Relaxed structures from a DFT study of a Ga vacancy near the interface of pseudomorphic Al0.25Ga0.75N on GaN(0001)

They can include metastable forms and reference structures, such as a clean host or a free molecule. Learned potentials proposed many of the starting structures, and made any amorphous part.

A periodic cell (Al40Ga279N320, charge +4, net moment 1 μB), relaxed in HSE06:
639
Lattice="12.7344 11.0283 0 -12.7344 11.0283 0 0 0 25.7721" pbc="T T T"
N -0.023 1.847 0.709
N -4.785 4.591 0.706
N -1.602 4.596 0.707
N 1.592 4.585 0.725
N 4.764 4.582 0.73
N -6.371 7.348 0.666
N -0.003 7.346 0.667
N 3.178 7.347 0.715
N 6.356 7.342 0.668
N -3.189 7.353 0.707
N -7.952 10.112 0.72
N -4.773 10.106 0.711
N -1.595 10.104 0.707
N 1.589 10.103 0.707
N 4.764 10.102 0.707
N 7.945 10.102 0.706
N 11.114 10.104 0.7
N -9.55 12.866 0.676
N -6.378 12.862 0.727
N -3.19 12.86 0.665
N -0.005 12.862 0.706
N 3.176 12.86 0.661
N 6.356 12.863 0.704
N 9.534 12.865 0.659
N -4.786 15.614 0.712
N -1.598 15.611 0.707
N 1.584 15.614 0.707
N 4.772 15.614 0.707
N -3.194 18.373 0.708
N -0.01 18.357 0.66
N 3.182 18.364 0.708
N -11.15 10.102 0.778
Ga -3.195 3.671 1.318
Ga -0.014 3.694 1.327
Ga -4.779 6.43 1.32
Ga -1.593 6.439 1.322
Ga 1.583 6.436 1.329
Ga 4.77 6.43 1.332
Ga -9.511 9.158 1.28
Ga -6.352 9.176 1.319
Ga -3.18 9.187 1.334
Ga -0.002 9.182 1.323
Ga 3.176 9.186 1.338
Ga 6.35 9.177 1.321
Ga 9.52 9.178 1.327
Ga -4.771 11.945 1.324
Ga -1.599 11.944 1.322
Ga 1.591 11.942 1.322
Ga 4.76 11.943 1.32
Ga 7.946 11.944 1.316
Ga 11.108 11.948 1.3
Ga -11.152 11.995 1.26
Ga -7.967 11.952 1.338
Ga -6.372 14.702 1.345
Ga -3.192 14.689 1.321
Ga -0.006 14.692 1.333
Ga 3.179 14.687 1.319
Ga 6.363 14.696 1.331
Ga -1.608 17.443 1.316
Ga 1.582 17.444 1.313
Ga 4.788 17.445 1.317
Ga -4.794 17.455 1.323
Ga -0.058 20.178 1.255
Ga 3.179 3.666 1.352
N -3.19 3.669 3.286
N -0.01 3.681 3.289
N -4.778 6.43 3.286
N -1.594 6.434 3.287
N 1.587 6.419 3.297
N 4.764 6.41 3.3
N -9.539 9.178 3.306
N -6.365 9.182 3.29
N -3.183 9.188 3.293
N -0.001 9.181 3.286
N 3.177 9.179 3.296
N 6.352 9.174 3.285
N 9.533 9.179 3.292
N -7.992 11.945 3.337
N -4.784 11.945 3.291
N -1.598 11.944 3.285
N 1.588 11.942 3.284
N 4.764 11.941 3.284
N 7.946 11.94 3.282
N 11.114 11.937 3.269
N -11.173 11.954 3.298
N -6.378 14.697 3.307
N -3.193 14.696 3.287
N -0.004 14.7 3.293
N 3.178 14.697 3.284
N 6.363 14.699 3.291
N -4.788 17.453 3.289
N -1.601 17.453 3.287
N 1.585 17.459 3.287
N 4.775 17.458 3.288
N -0.038 20.194 3.284
N 3.166 3.619 3.355
Ga -11.163 10.093 3.439
Ga -0.047 1.846 3.859
Ga -4.783 4.592 3.913
Ga -1.608 4.603 3.911
Ga 1.581 4.593 3.928
Ga 4.766 4.579 3.936
Ga -6.361 7.341 3.915
Ga 3.177 7.347 3.924
Ga 6.354 7.34 3.921
Ga -3.185 7.352 3.915
Ga -0.003 7.351 3.921
Ga -7.934 10.104 3.904
Ga -4.763 10.108 3.911
Ga -1.587 10.107 3.917
Ga 1.588 10.105 3.919
Ga 4.763 10.104 3.917
Ga 7.931 10.103 3.905
Ga 11.102 10.112 3.884
Ga -6.364 12.868 3.917
Ga -3.182 12.861 3.918
Ga -0.002 12.856 3.916
Ga 3.176 12.857 3.919
Ga 6.35 12.859 3.912
Ga 9.521 12.866 3.91
Ga -4.779 15.617 3.92
Ga -1.6 15.605 3.909
Ga 1.588 15.605 3.914
Ga 4.771 15.607 3.908
Ga -0.012 18.346 3.896
Ga 3.182 18.349 3.897
Ga -3.2 18.367 3.91
Ga -9.593 12.816 3.965
N -0.233 1.965 5.795
N -4.782 4.592 5.877
N -1.608 4.609 5.88
N 1.593 4.583 5.899
N 4.751 4.552 5.901
N -6.366 7.346 5.881
N 0.001 7.349 5.883
N 3.183 7.343 5.885
N 6.359 7.338 5.882
N -3.188 7.357 5.877
N -7.915 10.11 5.877
N -4.753 10.118 5.875
N -1.582 10.111 5.877
N 1.593 10.107 5.878
N 4.767 10.106 5.877
N 7.932 10.108 5.87
N 11.115 10.117 5.861
N -6.366 12.87 5.883
N -3.177 12.867 5.878
N 0.003 12.866 5.876
N 3.177 12.864 5.878
N 6.352 12.862 5.873
N 9.522 12.863 5.878
N -4.778 15.618 5.883
N -1.592 15.609 5.872
N 1.592 15.63 5.878
N 4.771 15.608 5.871
N -3.185 18.377 5.879
N 0.007 18.37 5.867
N 3.178 18.374 5.869
N -9.68 12.731 6.1
Ga -3.197 3.681 6.511
Ga -0.012 3.741 6.526
Ga -4.761 6.423 6.517
Ga 4.767 6.428 6.523
Ga -1.596 6.455 6.513
Ga 1.591 6.451 6.526
Ga -6.275 9.164 6.525
Ga -3.158 9.193 6.518
Ga 0.006 9.195 6.518
Ga 3.179 9.19 6.519
Ga 6.34 9.181 6.516
Ga 9.469 9.174 6.516
Ga -4.744 11.95 6.523
Ga -1.581 11.946 6.517
Ga 1.59 11.942 6.516
Ga 4.762 11.941 6.515
Ga 7.923 11.943 6.511
Ga 11.077 11.936 6.525
Ga -6.361 14.712 6.535
Ga -3.187 14.695 6.52
Ga 0.004 14.692 6.517
Ga 3.179 14.69 6.517
Ga 6.367 14.691 6.514
Ga -1.632 17.407 6.518
Ga 1.595 17.437 6.535
Ga 4.816 17.404 6.52
Ga -4.789 17.453 6.52
Ga 3.16 3.72 6.596
Ga -9.213 9.01 6.63
Ga -7.835 11.903 6.584
Ga -0.335 20.037 6.615
N -10.505 11.822 6.734
N -10.682 11.878 7.985
N 0.004 20.241 8.448
N -3.178 3.679 8.471
N 0.012 3.704 8.476
N 3.204 3.735 8.515
N -4.768 6.434 8.471
N 1.593 6.44 8.479
N 4.785 6.45 8.475
N -1.589 6.453 8.469
N -9.504 9.171 8.476
N -6.348 9.189 8.471
N -3.174 9.196 8.473
N 0.006 9.196 8.472
N 3.186 9.194 8.475
N 6.37 9.195 8.469
N 9.561 9.2 8.467
N -7.879 11.945 8.496
N 4.773 11.948 8.47
N 7.948 11.943 8.465
N 11.135 11.943 8.468
N -4.747 11.951 8.473
N -1.58 11.951 8.47
N 1.595 11.951 8.471
N -6.354 14.715 8.487
N -3.174 14.713 8.473
N 0.005 14.711 8.472
N 3.187 14.708 8.47
N 6.371 14.703 8.471
N -4.767 17.471 8.472
N -1.581 17.475 8.465
N 1.601 17.468 8.475
N 4.785 17.459 8.467
Ga -11.109 10.064 9.029
Ga -4.782 4.602 9.119
Ga 4.818 4.643 9.145
Ga -1.629 4.653 9.127
Ga -6.351 7.345 9.123
Ga -3.184 7.367 9.121
Ga 0.005 7.372 9.12
Ga 3.19 7.366 9.123
Ga 6.375 7.366 9.118
Ga -4.748 10.117 9.127
Ga -1.579 10.118 9.119
Ga 1.595 10.117 9.118
Ga 4.774 10.114 9.117
Ga 7.945 10.111 9.123
Ga -6.291 12.891 9.146
Ga -3.155 12.874 9.12
Ga 0.009 12.865 9.117
Ga 3.183 12.864 9.114
Ga 6.351 12.865 9.118
Ga 9.484 12.884 9.123
Ga -9.394 12.965 9.115
Ga -4.754 15.637 9.125
Ga -1.584 15.62 9.121
Ga 1.598 15.608 9.122
Ga 4.779 15.61 9.121
Ga 0.011 18.344 9.139
Ga 3.2 18.327 9.15
Ga -3.184 18.381 9.122
Ga -0.28 2.017 9.213
Ga 1.604 4.636 9.158
Ga -7.893 10.118 9.164
Ga 11.116 10.121 9.153
N -11.135 10.149 10.963
N -9.546 12.873 11.023
N 0 1.847 11.059
N -4.77 4.6 11.067
N -1.591 4.601 11.069
N 1.598 4.606 11.088
N 4.785 4.605 11.084
N -6.364 7.358 11.064
N -3.181 7.355 11.069
N 0.003 7.357 11.067
N 3.19 7.354 11.072
N 6.375 7.359 11.065
N -7.945 10.118 11.081
N -4.772 10.118 11.072
N -1.585 10.117 11.07
N 1.594 10.116 11.069
N 4.783 10.116 11.068
N 7.964 10.116 11.068
N 11.151 10.119 11.072
N -6.354 12.874 11.082
N -3.175 12.875 11.066
N 0.005 12.872 11.068
N 3.187 12.873 11.062
N 6.371 12.869 11.067
N 9.556 12.871 11.061
N -4.763 15.634 11.072
N -1.585 15.638 11.068
N 1.599 15.634 11.068
N 4.776 15.633 11.068
N -3.175 18.386 11.066
N 0.011 18.397 11.062
N 3.187 18.387 11.074
Ga -3.187 3.684 11.725
Ga 0.005 3.717 11.735
Ga 3.194 3.694 11.725
Ga -4.771 6.438 11.72
Ga 4.784 6.45 11.727
Ga -1.587 6.451 11.724
Ga 1.596 6.458 11.729
Ga -9.544 9.201 11.692
Ga -6.347 9.187 11.731
Ga -3.174 9.197 11.709
Ga 0.005 9.198 11.719
Ga 3.187 9.2 11.706
Ga 6.367 9.194 11.72
Ga 9.544 9.188 11.715
Ga 11.12 11.944 11.743
Ga -11.123 11.96 11.697
Ga -7.941 11.959 11.725
Ga -4.756 11.954 11.729
Ga -1.585 11.954 11.719
Ga 1.598 11.953 11.716
Ga 4.773 11.952 11.717
Ga 7.953 11.951 11.723
Ga -6.351 14.718 11.72
Ga -3.174 14.709 11.721
Ga 0.005 14.707 11.707
Ga 3.188 14.704 11.718
Ga 6.369 14.708 11.707
Ga -4.773 17.469 11.721
Ga -1.588 17.468 11.723
Ga 1.595 17.46 11.728
Ga 4.789 17.463 11.726
Ga 0.012 20.231 11.702
N -9.556 9.203 13.625
N -3.181 9.194 13.649
N 3.187 9.195 13.647
N 9.557 9.197 13.648
N -11.109 11.971 13.639
N 0.004 14.711 13.646
N 6.369 14.71 13.646
N 0.013 20.198 13.648
N -3.18 3.645 13.671
N 3.187 3.643 13.667
N 0.002 3.68 13.655
N -4.804 6.455 13.671
N -1.559 6.453 13.673
N 1.565 6.455 13.677
N 4.809 6.456 13.676
N -6.365 9.161 13.675
N 0.002 9.159 13.671
N 6.372 9.161 13.671
N -7.989 11.973 13.665
N -4.741 11.969 13.676
N -1.618 11.97 13.671
N 1.625 11.97 13.669
N 4.748 11.97 13.669
N 7.994 11.97 13.67
N 11.117 11.971 13.673
N -6.362 14.71 13.655
N -3.178 14.677 13.672
N 3.186 14.676 13.67
N -4.8 17.485 13.672
N -1.555 17.489 13.669
N 1.565 17.486 13.67
N 4.807 17.487 13.672
Ga 0.005 1.845 14.301
Ga -4.778 4.599 14.298
Ga -1.593 4.602 14.304
Ga 1.597 4.603 14.303
Ga 4.783 4.601 14.3
Al -6.364 7.356 14.286
Ga -3.182 7.36 14.298
Al 0.002 7.359 14.285
Ga 3.188 7.363 14.3
Al 6.372 7.358 14.284
Ga -11.136 10.118 14.296
Ga -7.959 10.114 14.293
Ga -4.768 10.113 14.301
Ga -1.589 10.114 14.297
Ga 1.596 10.114 14.295
Ga 4.776 10.114 14.295
Ga 7.962 10.113 14.299
Ga 11.146 10.109 14.298
Al -9.547 12.873 14.282
Ga -6.36 12.875 14.301
Al -3.177 12.872 14.284
Ga 0.004 12.872 14.295
Al 3.185 12.87 14.279
Ga 6.366 12.873 14.296
Al 9.548 12.873 14.288
Ga -4.769 15.629 14.301
Ga -1.584 15.628 14.297
Ga 1.593 15.625 14.297
Ga 4.778 15.626 14.297
Ga -3.18 18.386 14.3
Al 0.005 18.389 14.278
Ga 3.186 18.391 14.293
N 0.004 1.874 16.244
N -4.804 4.581 16.246
N -1.56 4.579 16.249
N 1.563 4.579 16.248
N 4.805 4.579 16.248
N -6.367 7.356 16.173
N -3.183 7.39 16.247
N 0.001 7.354 16.173
N 3.185 7.39 16.248
N 6.369 7.355 16.173
N -11.111 10.099 16.241
N -7.991 10.096 16.241
N -4.745 10.095 16.249
N -1.622 10.095 16.246
N 1.623 10.095 16.245
N 4.747 10.095 16.245
N 7.992 10.095 16.247
N 11.117 10.095 16.244
N -9.553 12.867 16.168
N -6.369 12.903 16.248
N -3.183 12.871 16.173
N 0.001 12.906 16.245
N 3.185 12.87 16.169
N 6.369 12.905 16.245
N 9.554 12.869 16.173
N -4.804 15.609 16.249
N -1.56 15.612 16.246
N 1.563 15.612 16.246
N 4.806 15.611 16.246
N -3.181 18.419 16.247
N 0.002 18.39 16.166
N 3.184 18.424 16.242
Al 3.184 9.194 16.849
Al 0.001 14.707 16.849
Al 6.367 14.707 16.849
Ga -3.184 3.671 16.857
Al 0.002 3.679 16.853
Ga 3.185 3.67 16.858
Ga -4.782 6.441 16.855
Ga -1.583 6.442 16.857
Ga 1.585 6.442 16.856
Ga 4.784 6.441 16.856
Al -9.55 9.195 16.852
Ga -6.367 9.185 16.855
Al -3.182 9.193 16.851
Ga 0.001 9.186 16.854
Ga 6.367 9.184 16.854
Al 9.552 9.193 16.851
Ga -11.133 11.955 16.862
Ga -7.966 11.954 16.857
Ga -4.766 11.955 16.856
Ga -1.597 11.955 16.854
Ga 1.6 11.954 16.852
Ga 4.768 11.954 16.852
Ga 7.965 11.954 16.855
Ga 11.136 11.954 16.857
Al -6.366 14.707 16.852
Ga -3.182 14.699 16.855
Ga 3.184 14.698 16.853
Ga -4.782 17.469 16.856
Ga -1.582 17.47 16.854
Ga 1.586 17.471 16.853
Ga 4.783 17.47 16.854
Ga 0.003 20.214 16.858
N 0 3.675 18.742
N -9.553 9.194 18.742
N -3.185 9.191 18.74
N 3.183 9.19 18.739
N 9.552 9.192 18.74
N -6.369 14.705 18.741
N -0.001 14.706 18.738
N 6.366 14.706 18.738
N -3.184 3.64 18.809
N 3.183 3.637 18.811
N -4.809 6.454 18.808
N -1.56 6.452 18.809
N 1.559 6.451 18.809
N 4.806 6.451 18.809
N -6.37 9.156 18.809
N -0.001 9.153 18.807
N 6.366 9.153 18.808
N -11.111 11.966 18.814
N -7.994 11.967 18.811
N -4.745 11.968 18.809
N -1.625 11.967 18.807
N 1.623 11.967 18.806
N 4.742 11.967 18.806
N 7.99 11.967 18.807
N 11.111 11.967 18.811
N -3.185 14.669 18.809
N 3.182 14.668 18.806
N -4.809 17.481 18.809
N -1.559 17.483 18.808
N 1.559 17.484 18.808
N 4.805 17.483 18.808
N 0.001 20.184 18.811
Ga -0.001 1.848 19.417
Ga -4.785 4.593 19.41
Ga -1.586 4.593 19.412
Ga 1.585 4.593 19.414
Ga 4.782 4.592 19.414
Al -6.369 7.354 19.41
Ga -3.185 7.362 19.412
Al -0.001 7.353 19.411
Ga 3.183 7.361 19.413
Al 6.365 7.352 19.411
Ga -11.136 10.106 19.419
Ga -7.967 10.107 19.416
Ga -4.769 10.107 19.412
Ga -1.599 10.106 19.411
Ga 1.598 10.106 19.41
Ga 4.767 10.106 19.41
Ga 7.963 10.106 19.41
Ga 11.134 10.106 19.414
Al -9.552 12.867 19.417
Ga -6.368 12.876 19.413
Al -3.184 12.867 19.411
Ga -0.001 12.874 19.409
Al 3.182 12.866 19.408
Ga 6.364 12.875 19.409
Al 9.548 12.867 19.41
Ga -4.783 15.62 19.413
Ga -1.586 15.62 19.41
Ga 1.584 15.619 19.409
Ga 4.78 15.62 19.409
Ga -3.185 18.388 19.41
Al -0.001 18.381 19.412
Ga 3.183 18.39 19.414
N 6.362 7.349 21.302
N -6.37 7.352 21.301
N -0.002 7.351 21.301
N -9.555 12.864 21.311
N -3.187 12.865 21.301
N 3.18 12.865 21.297
N 9.547 12.865 21.3
N -0.003 18.381 21.306
N -0.001 1.874 21.379
N -4.811 4.576 21.369
N -1.562 4.576 21.371
N 1.558 4.575 21.373
N 4.804 4.574 21.374
N -3.186 7.389 21.369
N 3.181 7.387 21.372
N -11.113 10.09 21.383
N -7.995 10.09 21.379
N -4.746 10.091 21.371
N -1.626 10.089 21.369
N 1.621 10.089 21.368
N 4.739 10.089 21.368
N 7.987 10.089 21.368
N 11.108 10.088 21.376
N -6.371 12.903 21.374
N -0.003 12.902 21.368
N 6.363 12.902 21.367
N -4.813 15.602 21.372
N -1.563 15.603 21.369
N 1.557 15.603 21.368
N 4.804 15.604 21.368
N -3.188 18.415 21.369
N 3.181 18.419 21.376
Ga -3.188 3.668 21.965
Al -0.003 3.679 21.971
Ga 3.181 3.67 21.971
Ga -4.784 6.436 21.966
Ga -1.587 6.438 21.967
Ga 1.582 6.437 21.971
Ga 4.778 6.435 21.971
Al -9.553 9.189 21.978
Ga -6.367 9.18 21.968
Al -3.185 9.19 21.968
Ga -0.002 9.181 21.967
Al 3.18 9.188 21.969
Ga 6.361 9.179 21.966
Al 9.543 9.186 21.966
Ga -1.601 11.95 21.966
Ga 1.596 11.949 21.965
Ga 4.763 11.949 21.965
Ga 7.96 11.949 21.964
Ga -11.138 11.951 21.976
Ga -7.967 11.952 21.97
Ga -4.77 11.951 21.97
Ga 11.128 11.952 21.965
Al -6.372 14.703 21.975
Ga -3.188 14.693 21.967
Al -0.004 14.701 21.967
Ga 3.181 14.692 21.964
Al 6.364 14.702 21.966
Ga -4.789 17.463 21.968
Ga -1.591 17.461 21.964
Ga 1.582 17.46 21.964
Ga 4.783 17.462 21.964
Ga -0.004 20.207 21.972
N -3.189 3.636 23.926
N 3.179 3.634 23.935
N -0.003 3.678 23.871
N 1.554 6.448 23.933
N 4.803 6.445 23.934
N -4.813 6.451 23.927
N -1.562 6.452 23.928
N -6.37 9.148 23.932
N -0.003 9.147 23.927
N 6.359 9.144 23.928
N -9.556 9.189 23.889
N -3.187 9.188 23.865
N 3.178 9.184 23.865
N 9.54 9.184 23.864
N -7.997 11.966 23.937
N -4.748 11.965 23.933
N -1.631 11.964 23.927
N 1.621 11.963 23.925
N 4.735 11.962 23.925
N 7.985 11.962 23.925
N 11.099 11.966 23.929
N -6.376 14.7 23.875
N -3.191 14.66 23.929
N -0.005 14.7 23.864
N 3.18 14.66 23.926
N 6.363 14.701 23.863
N -4.817 17.476 23.93
N -1.566 17.475 23.927
N 1.554 17.474 23.928
N 4.808 17.476 23.928
N -0.004 20.176 23.948
N -11.114 11.962 23.954
Ga -0.017 1.849 24.51
Ga -4.786 4.591 24.518
Ga -1.597 4.596 24.517
Ga 1.587 4.593 24.528
Ga 4.772 4.59 24.533
Al -6.368 7.348 24.529
Al 6.359 7.347 24.534
Ga -3.187 7.356 24.519
Al -0.003 7.35 24.533
Ga 3.179 7.355 24.526
Ga -11.145 10.102 24.524
Ga -7.955 10.11 24.517
Ga -4.77 10.105 24.521
Ga -1.597 10.104 24.52
Ga 1.592 10.103 24.521
Ga 4.763 10.103 24.52
Ga 7.949 10.103 24.516
Ga 11.118 10.105 24.504
Al -9.548 12.87 24.53
Ga -6.369 12.869 24.529
Al -3.187 12.862 24.532
Ga -0.004 12.864 24.519
Al 3.178 12.86 24.529
Ga 6.358 12.867 24.517
Al 9.536 12.867 24.525
Ga -4.785 15.616 24.523
Ga -1.594 15.611 24.518
Ga 1.583 15.609 24.517
Ga 4.775 15.612 24.517
Ga -3.194 18.377 24.517
Al -0.008 18.363 24.52
Ga 3.182 18.368 24.509
